Computed values

harmonic transition-state theory on optB88-vdW//rev-vdW-DF2 run on reaction cyclo[C(CH2CH3)CH2CHCHCHCH]* → PhEt* + H* on Mo(110), PhEt: ethylbenzene (remark: the same calculation in rev-vdW-DF2 missed its lab check on barriers) finished: log10(k1/s⁻¹), forward step, T = 200 °C = 12.8, log10(k1/s⁻¹), forward step, T = 300 °C = 12.9, log10(k1/s⁻¹), forward step, T = 400 °C = 13.0, log10 of the reverse rate coefficient in s⁻¹ per surface site at 300 °C, for unit coverages of the reacting species = 3.2
harmonic transition-state theory on RPBE//rev-vdW-DF2 run on the reaction Ru(EtCp)(dmpd)* → Ru(CH3C(CH)CHC(CH2)CH3)(EtCp)* + H* on Ru(0001) precovered with 7.5 O per nm², 1.59 nm² cell, dmpd: 2,4-dimethylpentadienyl (remark: may be too fast, as any rise to the separated fragments isn't counted; the reactant is unbound in this method, so this means little) finished: log10(k1/s⁻¹), forward step, T = 200 °C = -0.9, log10(k1/s⁻¹), forward step, T = 300 °C = 1.5, log10(k1/s⁻¹), forward step, T = 400 °C = 3.3